Formula	Space group	Case	Theory	Remark	WF [eV]	observed
Cu2GeSe4	I-42m	(101)-oriented surface, 14.3 Å film	DFT (LDA)	-	5.6	-
alpha-B	-	(0001)-oriented surface, 12.5 Å film	DFT (PBEsol)	-	4.8	B (phase not stated): work function = 4.6 eV (approximate, photoelectric threshold)
PtTe	R-3m	(11-20) surface, 7.9 Å film	PW91	-	4.8	-
NbSSe	P-3m1	isolated sheet, 1 layer	DFT (LDA)	doubtful	6.0	-
Zr2Zn	-	(100)-oriented slab, about 8 Å thick	DFT (r2SCAN)	-	3.4	-
L12 Pd3Au	-	(111)-oriented surface, 9.1 Å film	DFT (LDA)	-	5.7	-
MoReS2Se2	Cm	isolated sheet, 2 layers	rev-vdW-DF2	doubtful	4.7	-
Ca2CuO3	-	(001)-oriented slab, about 12 Å thick, with Sr for the outermost Ca	DFT (PBE)	-	2.0	-
LiPt	-	(11-20)-oriented slab, about 8 Å thick	DFT (PBE)	-	3.8	-
SnPb2Se2Te	Immm	(100)-oriented surface, 6.5 Å film	DFT (PBEsol)	doubtful	4.2	-
NbS2	-	neutral S-on-Nb antisite in a sheet, 36-atom cell	DFT (PBE)	-	6.0	-
AlB2-type ZrB2	-	(11-20)-oriented surface, 4.7 Å film	DFT (r2SCAN)	-	4.0	ZrB2 (P6/mmm): work function = 3.6 eV (thermionic emission)